DFT results

Task: estimate the LAK on r2SCAN+rVV10 geometries result for 2H-WSe<sub>2</sub> (space group P63/mmc) doped with 2.0×10²¹ cm⁻³ fluorine occupying 6.25% of the selenium sites (bulk, supercell with neutral dopants, fixed undoped r2SCAN+rVV10 lattice, Wyckoff site symmetry m, spin-orbit coupling omitted) (remark: not checked against measurements; another form is close in energy, and other methods may prefer it).
Answer: share of the conduction band edge on F 2.1 % and spin splitting of the conduction band edge (minority minus majority) 0.001 eV